Q: What does HSE06 give for a tungsten–silicon defect pair (W<sub>Hf</sub>–Si<sub>Hf</sub>) in HZO (HfZrO<sub>4</sub>) in Pc (polar orthorhombic phase, Hf and Zr in alternate (001) planes, charge +1, spin 1/2, about C1 symmetry, nucleus: Si with 4 O at 1.64 to 1.69 Å, part of the defect, 4.15 Å from the atom with the most spin) (remark: the isotropic part lacks core polarization)?
A: The smallest-magnitude principal value of the ²⁹Si hyperfine tensor is 0.15 MHz, the middle principal silicon-29 HFC value by magnitude is 0.18 MHz and the largest-magnitude principal value of the ²⁹Si hyperfine tensor is -0.47 MHz.

Q: What does HSE06 give for chromium substituting for silicon in zinc blende SiGe (an ordered alloy, charge 0, spin 1, about Td symmetry, nucleus: Si with 4 Ge at 2.40 Å, 6.79 Å from the atom with the most spin, mean of 12 alike) (remark: may be spin-contaminated; the isotropic part lacks core polarization)?
A: The smallest-magnitude principal value of the ²⁹Si hyperfine tensor is -0.83 MHz, the middle principal silicon-29 HFC value by magnitude is -0.97 MHz and the largest-magnitude principal value of the ²⁹Si hyperfine tensor is -1.03 MHz.

Q: What does HSE06 give for As on Si's site next to Se on Si's site in diamond cubic Si in Fd-3m (charge 0, spin 1/2, about C3v symmetry, nucleus: Si with 3 Si at 2.33 to 2.34 Å and 1 Se at 2.41 Å, with the most spin, mean of 3 alike) (remark: probably depends on the cell's size; the isotropic part lacks core polarization)?
A: The smallest-magnitude principal value of the ²⁹Si hyperfine tensor is -16.0 MHz, the middle principal silicon-29 HFC value by magnitude is -16.3 MHz and the largest-magnitude principal value of the ²⁹Si hyperfine tensor is -50.6 MHz.

Task: estimate the HSE06 result for a titanium–phosphorus defect pair (Ti<sub>Hf</sub>–P<sub>Si</sub>) in hafnon (hafnium silicate) (charge -3, spin 1, about C1 symmetry, nucleus: Si with 4 O at 1.65 to 1.74 Å and 1 P at 2.33 Å, 3.53 Å from the atom with the most spin) (remark: the isotropic part lacks core polarization).
Answer: smallest-magnitude principal value of the ²⁹Si hyperfine tensor -4.87 MHz, middle principal silicon-29 HFC value by magnitude -5.48 MHz and largest-magnitude principal value of the ²⁹Si hyperfine tensor -6.26 MHz

Q: What does HSE06 give for a scandium–chlorine defect pair (Sc<sub>Si</sub>–Cl<sub>C</sub>) in 4H-silicon carbide (4H polytype, charge +1, spin 1/2, on the quasi-cubic site of C and the quasi-cubic site of Si, about Cs symmetry, nucleus: Si with 4 C at 1.87 to 1.90 Å, 3.15 Å from the atom with the most spin, mean of 2 alike) (remark: the isotropic part lacks core polarization)?
A: The smallest-magnitude principal value of the ²⁹Si hyperfine tensor is -26.0 MHz, the middle principal silicon-29 HFC value by magnitude is -26.4 MHz and the largest-magnitude principal value of the ²⁹Si hyperfine tensor is -30.5 MHz.

Task: estimate the HSE06 result for a silicon–carbon defect pair (Si<sub>Al</sub>–C<sub>O</sub>) in alpha-alumina in R-3c (charge +2, spin 1/2, about C1 symmetry, nucleus: Si with 5 O at 1.78 to 1.92 Å and 1 C at 1.87 Å, part of the defect, 1.87 Å from the atom with the most spin) (remark: the isotropic part lacks core polarization).
Answer: smallest-magnitude principal value of the ²⁹Si hyperfine tensor 40.0 MHz, middle principal silicon-29 HFC value by magnitude 40.3 MHz and largest-magnitude principal value of the ²⁹Si hyperfine tensor 42.3 MHz

Q: What does HSE06 give for interstitial iridium in beta-silicon nitride (charge +2, spin 1/2, about Ci symmetry, nucleus: Si with 4 N at 1.71 to 1.78 Å, 2.8 Å from the atom with the most spin, mean of 2 alike) (remark: the isotropic part lacks core polarization)?
A: The smallest-magnitude principal value of the ²⁹Si hyperfine tensor is 0.02 MHz, the middle principal silicon-29 HFC value by magnitude is 0.23 MHz and the largest-magnitude principal value of the ²⁹Si hyperfine tensor is -1.82 MHz.

Q: What does HSE06 give for a silicon–iron defect pair (Si<sub>Ga</sub>–Fe<sub>Ga</sub>) in wurtzite gallium nitride in P6<sub>3</sub>mc (charge +1, spin 5/2, about C1 symmetry, nucleus: Si with 4 N at 1.77 to 1.79 Å, part of the defect, 3.18 Å from the atom with the most spin) (remark: the isotropic part lacks core polarization)?
A: The smallest-magnitude principal value of the ²⁹Si hyperfine tensor is -1.34 MHz, the middle principal silicon-29 HFC value by magnitude is -1.66 MHz and the largest-magnitude principal value of the ²⁹Si hyperfine tensor is -2.91 MHz.

Task: estimate the HSE06 result for a vacancy–phosphorus defect pair (Vac<sub>Zr</sub>–P<sub>Si</sub>) in zircon-type ZrSiO<sub>4</sub> (charge 0, spin 1/2, about C1 symmetry, nucleus: Si with 4 O at 1.63 Å, 3.46 Å from the atom with the most spin) (remark: this charge is never the stable one; the isotropic part lacks core polarization).
Answer: smallest-magnitude principal value of the ²⁹Si hyperfine tensor 0.31 MHz, middle principal silicon-29 HFC value by magnitude 1.43 MHz and largest-magnitude principal value of the ²⁹Si hyperfine tensor 1.50 MHz

Q: What does HSE06 give for a sodium–carbon defect pair (Na<sub>i</sub>–C<sub>Si</sub>) in alpha-quartz silica (charge 0, spin 1/2, about C1 symmetry, nucleus: Si with 4 O at 1.60 to 1.65 Å, 2.65 Å from the atom with the most spin) (remark: the isotropic part lacks core polarization)?
A: The smallest-magnitude principal value of the ²⁹Si hyperfine tensor is -16.0 MHz, the middle principal silicon-29 HFC value by magnitude is -16.1 MHz and the largest-magnitude principal value of the ²⁹Si hyperfine tensor is -22.1 MHz.

Q: What does HSE06 give for Si on In's site next to interstitial H in zinc-blende InP in F-43m (charge +1, spin 1/2, about C3v symmetry, nucleus: Si with 1 H at 1.75 Å and 3 P at 2.27 Å, part of the defect, 3.33 Å from the atom with the most spin) (remark: this charge is never the stable one; the isotropic part lacks core polarization)?
A: The smallest-magnitude principal value of the ²⁹Si hyperfine tensor is -337 MHz, the middle principal silicon-29 HFC value by magnitude is -337 MHz and the largest-magnitude principal value of the ²⁹Si hyperfine tensor is -471 MHz.